Calculated properties

crystal, symmetry, system, functional, remark, result
the reaction Cu(acac)2* → Cu(acac)* + acac* on Al-terminated θ-CuAl2(001) precovered with 10.9 O per nm², -, "1.83 nm² cell, acac: acetylacetonate", harmonic transition-state theory on r²SCAN+rVV10//rev-vdW-DF2, "the same calculation in rev-vdW-DF2 missed its lab check on clean surfaces' barriers; the surface itself rearranges; a bond is so stretched that an adsorbate may be little more than its pieces; the layer rearranges into a higher form than its reference, and a lower one may exist; an adsorbed state may be short-lived; the layer has a lower arrangement that the search missed; counts from the reactant's rearranged layer; the top may be too high, as its layer is in a higher form than the reactant's; only an estimate, as no saddle converged; further bonds break past the saddle", "log10 of the backward rate constant in s⁻¹ (300 °C, per site at unit coverages) -2.9"
wurtzite GaN, -, bromine at the nitrogen position, r²SCAN with HSE06 band edges, a further charge may be stable, highest stable charge 2 e; lowest stable charge 0.00 e
tetragonal (P42/nmc) Hf0.5Zr0.5O2 with Sr on 3.12% of the cation sites and compensating vacancies on 1.56% of the O sites, -, "clamped to the polar phase's (111) plane at +1% biaxial strain, in its own lowest orientation, one quasi-random Zr16Hf15SrO63 cell", r²SCAN+rVV10, "the tetragonal cell is distorted, and is tetragonal only on average", effective coordination number of O 3.3; mean bond length of O 2.146 Å
dissociative attachment process e + AuBr2 → Br + AuBr⁻ in the gas phase, -, -, B2GP-PLYP-D3(BJ)//ωB97X-D3(BJ), not checked against measurements, thermochemical threshold energy at 0 K 0.08 eV
SiO2 on Si(001) (model 2), -, "regular Si-Si bond with added H (charge -1; 1.6 Å into the Si from the interface; nearest its centre are Si at 1.0 Å, H at 1.2 Å and Si at 1.6 Å) in a stack", PBEsol on HSE06 geometries, atoms' shifts narrowly missed their lab check; one small model of the interface, initial-state Si 2p binding-energy shift caused by the defect (one atom 5.5 Å from the defect's centre) -0.37 eV
amorphous HfO2 film surface with an areal OH density of 6.7/nm², -, "full inhibitor layer of iodoethane (bound by EtI → C2H5* + I*), A = 1.19 nm², θ = 1.7 molecules nm⁻²", r²SCAN+rVV10, one patch of a glass that a learned potential made, diameter of the widest opening once the most weakly held molecule is removed 6.7 Å; fraction of the surface covered by the molecules' van der Waals spheres 0.51; diameter of the widest opening 4.7 Å; mean height of the molecules' top atoms above the surface 1.7 Å
low quartz (SiO2), -, "complex of carbon at the oxygen position and arsenic at the silicon position, in the q = -1 charge state", r2SCAN, -, Bader charge of O (one atom 3.4 Å from the defect's centre) -1.63 e; Bader charge of O (one atom 3.5 Å from the defect's centre) -1.62 e; Bader charge of Si (one atom 3.6 Å from the defect's centre) 3.21 e; Bader charge of O (one atom 3.6 Å from the defect's centre) -1.61 e; Bader charge of O (mean over 2 atoms 3.7 Å from the defect's centre) -1.62 e; Bader charge of O (one atom 3.9 Å from the defect's centre) -1.62 e
β-Si3N4, P63/m, "interstitial S, in the lowest form on its migration path", r2SCAN, a rival form or path lies close; not checked against measurements, "relaxation volume (charge -2, Fermi level at the valence band top) 3.4 Å³; relaxation volume (charge -2, Fermi level at the conduction band bottom) -1.2 Å³"
nucleophilic cleavage of the Si–Si bond by HO2⁻(aq) (O–O intact) in the silicon model cluster Si(OH)3-SiH3, -, "3 additional explicit water molecules, 1 M etchant, associative mechanism", r²SCAN-D4/SMD//B3LYP-D4, this method missed its lab check, Gibbs energy of the product complex relative to the separated reactants (25 °C) -96.7 kJ/mol
gas-phase SO(OH) fragmentation yielding SO and OH, -, -, ωB97M-V//ωB97X-D3(BJ), not checked against measurements, bond dissociation energy at 0 K 2.92 eV
reaction Ir(cyclo[CCH2CH2CHCHCH2CH2CH])(Cp)* → Ir(Cp)* + cyclo[CCH2CH2CHCHCH2CH2CH]* on Ir(111), -, -, optB88-vdW//rev-vdW-DF2, the same calculation in rev-vdW-DF2 missed its lab check; no saddle was found on the path, energy of the proposed path's top above the adsorbed reactant 1.34 eV
amorphous InGaZnO4 of low density (4.75 g/cm³), -, "O atom (bonded to 1 In, 1 Ga and 1 Zn; to 2 In, 1 Ga and 1 Zn without the defect; 2.92 Å from the defect) at an O vacancy holding one H (charge +1; as H on metal; the missing O was bonded to 3 In; nearest metals In at 1.9 Å, In at 2.1 Å, In at 2.1 Å, Zn at 3.2 Å and Zn at 3.4 Å)", LAK on r²SCAN geometries, such values missed their lab check; a learned potential made the glass, quadrupole coupling C_Q of ¹⁷O 3.85 MHz
WZ Al0.67Sc0.33N(0001) between (0001)-oriented titanium plates with no voltage across them, -, "single-domain film of 8 cation layers, zigzag-chain ordering of the minority cation, hcp Ti coherently strained to the film", r²SCAN+rVV10, not checked against measurements; an electrode reconstructed; an interface reacted, out-of-plane zero-field polarization of the structure in the film's middle (counted from the layered hexagonal structure) 107.4 μC/cm²; electric displacement field in the film's middle 108.2 μC/cm²; out-of-plane strain in the film's middle (relative to the bulk at the same in-plane lattice) -0.1 %
a-In2O3, -, "H atom (neighbours In at 1.88 Å (which has 4 O), In at 2.35 Å (4 O), In at 2.42 Å (5 O); nearest O at 2.86 and 2.89 Å) at an O vacancy holding one H (charge +1; as H on metal; the missing O was bonded to 3 In; nearest metals In at 2.2 Å, In at 2.2 Å, In at 2.3 Å, In at 3.8 Å and In at 3.8 Å)", HSE06 on r²SCAN geometries, "such values missed their lab check, which had only other elements; a learned potential made the glass", quadrupole coupling C_Q of ²H 0.041 MHz; field-gradient asymmetry η 0.38
"Mo(110), with half a layer of O in threefold hollows (2×1)", -, "surface Mo atom (bonded to 2 O and 10 Mo, and to O and C of the adsorbate; 1.1 Å below the adsorbate-free surface's top heavy atom) beside reacted tricarbonyl(1,3-cyclohexadiene)ruthenium (split into C8H8O2Ru (on Mo and O) and CO (on Mo)), coverage 0.89 per nm²", PBEsol ΔSCF on r²SCAN+rVV10 geometries, "its lab check passed, but had no case like this; other products may be lower", "core-level Mo 3d5/2 binding energy (from the Fermi level, calibrated to one measured line) 228.34 eV; core-level Mo 3d5/2 binding-energy shift (relative to the substrate's own line) 0.44 eV"
TiN, "Fm-3m, cubic", "freestanding 2.99 nm thick membrane with (110) surface orientation, made, [1-10] transport, 20 ML slab, 300 K", r2SCAN, not checked against measurements, ballistic conductance per width 31.2 G₀/nm; ballistic conductance per cross-sectional area 0.808 ×10¹⁵ S/m²; ratio to the bulk's ballistic conductance per area 0.643; ratio to the bulk's conductivity (at the same constant relaxation time) 0.458
otherwise Br-terminated Si(001)-(2×1), -, "reaction SiH2Cl2(g) → SiHCl2* + H* (dissociative adsorption) at the two atoms of one dimer (bare Si and bare Si), in-plane supercell area 2.36 nm²", transition-state theory on rev-vdW-DF2//r²SCAN+rVV10, r2SCAN+rVV10 missed its lab check on barriers, "log10 of the rate of crossing the barrier in s⁻¹ (from the gas at 1 Torr, per free site, 400 °C) 1.9; log10 of the rate of crossing the barrier in s⁻¹ (from the gas at 1 Torr, per free site, 600 °C) 1.7; log10 of the rate of crossing the barrier in s⁻¹ (from the gas at 1 Torr, per free site, 800 °C) 1.7; log10 of the rate of crossing the barrier in s⁻¹ (from the gas at 1 Torr, per free site, 1000 °C) 1.7; log10 of the rate constant of crossing the barrier in s⁻¹ (from the adsorbed state, 400 °C) 9.1; log10 of the rate constant of crossing the barrier in s⁻¹ (from the adsorbed state, 600 °C) 9.8"
amorphous SiO2 with one OH group to six Si (modelled as Si36O75H6), -, "reaction Si-O + HF → Si-F + H-O of one molecule with one Si-O bond, at one 1.64 Å bond picked for a low transition state, with the attacked Si bonded to 4 O, and the leaving O to 2 Si at an angle of 120° to the bond", transition-state theory on r²SCAN+rVV10, not checked against measurements; the glass is a bond-switching model; may be several orders of magnitude too high; counted from a lower form of the glass; no tunnelling or back reaction, "log10 of the rate per bond in s⁻¹ (in equilibrium with the gas at 1 bar, 25 °C) -4.0"
monoclinic ZrO2, P21/c, "Rh on Zr's site, net spin 1 μB at charge 0 and 0 μB at charge -1", r2SCAN, "such barriers missed their lab check, and real ones can be far lower", classical capture barrier from the configuration-coordinate curves (electron capture at charge 0) 1.37 eV; Marcus capture barrier (electron capture at charge 0) 1.49 eV
amorphous sp²-bonded BN, -, "reaction B-N + H2 → B-H + H-N of one molecule with one B-N bond, at one 1.45 Å bond picked as typical, with the attacked B bonded to 3 N, and the leaving N to 3 B at angles of 116° and 130° to the bond", PBE0-D3(BJ) on r²SCAN+rVV10 geometries, the same calculation in r2SCAN+rVV10 missed its lab check on reaction energies; the glass is a bond-switching model; the attacked bond doesn't fully break, "reaction energy (from the free gas and the empty glass, negative if favourable) 0.00 eV"
aqueous oxidation of the Si-H bond of Si(SiH3)(NH2)(OH)-H (a cluster model of silicon with nitrogen) by peracetic acid, -, "stepwise oxidation mechanism, 3 additional explicit waters, etchant concentration 1 mol/L", B3LYP-D4/C-PCM, "this method missed its lab check; probably overstates the barrier, as another protonated group would leave first", Gibbs energy rise at 25 °C (between the two points that set ωB97M-V's barrier) 30.1 kJ/mol
the gas-phase ion-pair formation e⁻ + Nb(SH)2 → Nb(SH)⁺ + SH⁻ + e⁻, -, -, B2GP-PLYP-D3(BJ)//ωB97X-D3(BJ), not checked against measurements, thermochemical threshold energy at 0 K 8.54 eV
NiAl(110) (clean surface), -, "surface Al atom (bonded to 6 Ni and 3 Al, and to C of the adsorbate; 0.1 Å below the adsorbate-free surface's top heavy atom) beside reacted hexafluorobutadiene (split into 2 × F (on Al) and C4F4 (on Al and Ni)), coverage = 1.08/nm2", RPBE ΔSCF on r²SCAN+rVV10 geometries, "its lab check passed, but had no case like this; other products may be lower", core-level Al 2p3/2 binding-energy shift (relative to the substrate's own line) 0.25 eV
freestanding (110)-oriented tetragonal Hf0.5Zr0.5O2 (P42/nmc) thin film with a thickness of 12 cation layers, -, "hkl relative to a 3.6 Å × 3.6 Å × 5.2 Å cell, alternating Hf and Zr cation planes, unpassivated", PBEsol on r²SCAN+rVV10 geometries, not checked against measurements; it may have no barrier to the lower form; only metastable, surface energy (mean of both faces) 1.65 J/m2; energy relative to the bulk monoclinic (P21/c) phase 331.0 meV per cation; magnitude of the difference between its faces' vacuum levels 0.18 eV